Calculated properties

Q: What does GGA-PBEsol give for a (10-10) slab of BaRh2In (P6_3/mmc, no. 194) (t_film = 8.0 Å)?
A: The specific surface energy is 1.4 J m⁻².

Task: estimate the PBEsol+DMFT result for the (11-20) surface of VNiGa (P-6m2) (4.1 Å film).
Answer: largest long-lived d-shell local moment in the paramagnetic state 0.839 Bohr magnetons, largest instantaneous d-shell magnetic moment 2.118 Bohr magnetons and quasi-particle mass in units of the bare band mass 1.682

Q: What does optB88-vdW give for a (001) slab of Ba2Si (Pnma, no. 62) (t_film = 5.0 Å)?
A: The calculated band-gap energy is 0.0 eV.

Q: What does GAM give for Cr5Mn (C2/m, no. 12)?
A: The calculated band-gap energy is 0.0 eV.

Q: What does r²SCAN give for a (001) slab of FeSeS (P2_13, no. 198) (t_film = 5.5 Å)?
A: The ionization energy is 5.1 eV.

Task: estimate the HSE result for the Pb_Sn defect in NaCl-type SnSe (on 1 of 16 sublattice sites) (remark: doubtful: it includes the strain energy of another functional's geometry).
Answer: energy of substitution -0.4 eV

Task: estimate the BLYP result for MgHfZrZn (P4mm, no. 99).
Answer: DOS near E_F (about ±0.2 eV) 0.777 states/eV per atom and mean carrier speed at the Fermi energy 3.377 10⁵ m/s

Q: What does EV93 give for a (010) slab of Ca2AlGeAs (P2_1/m, no. 11) (t_film = 4.2 Å)?
A: The ionization energy is 3.1 eV.